Calculated properties

crystal; space group; system; method; remark; result
Cd2 Mg1 O4 Zn1; P3m1; -; PBEsol; -; "a 3.396 Å; c lattice constant 11.21 Å; D_calc 5.612 g/cm^3; mean NN distance 2.041 Å; shortest O nearest-neighbour distance 1.945 Å; distance from O to its farthest first-shell neighbor 2.206 Å"
Nb1 S2 Se2 W1; P3m1; (0001) plane strained biaxially by -1.6%; PBE; -; DOS near E_F (about ±0.2 eV) 0.453 states/eV per atom
Cd1 S1 Te3 Zn3; Pm; (001) plane strained biaxially by +2%; HSE06@PBE; -; calculated bandgap 1.50 eV
C3 Si2; I-4m2; +1.2% [001] uniaxial strain; r2SCAN; -; "hole eff. mass (directional harmonic avg.) 0.536 mₑ; energy relative to the unstrained structure 1.875 meV atom⁻¹; uniaxial normal stress (compression negative) 5.442 GPa"
Fe1 Ni1 O2; P4/mmm; (001) plane strained biaxially by -2.25%; PBEsol; -; calculated bandgap 0.00 eV
In1 N3 Y2; C2/m; -; MACE-MPA-0+D3(BJ) (machine-learned potential); -; B_0 160 GPa
Ba1 O6 Sr1 Zr2; R3m; -; revTPSS; -; calculated bandgap 3.34 eV
C1 N3 Ta2 Ti2; Pmm2; -; PET-MAD-S 1.6 (machine-learned potential); -; formation energy from the elements -1.43 eV/atom
Au1 In4 Ni1 Sn4; C2; -; PET-OMat-S (machine-learned potential); -; formation energy from the elements -0.11 eV/atom
Cl6 Cs2 Li1 Y1; P4/mmm; P4/mmm configuration, 67% heteroatomic pairs; HSE06; doubtful: it includes the strain energy of another functional's geometry; ΔE vs. Fm-3m order 48.72 meV atom⁻¹
Mo1 N2 V1; Pmm2; -; r2SCAN; -; formation energy from the elements -0.93 eV/atom
Mg2 N4 Si1 Sn1; I-4; (001) plane strained biaxially by +3%; PBE+D3(BJ); -; calculated bandgap 2.04 eV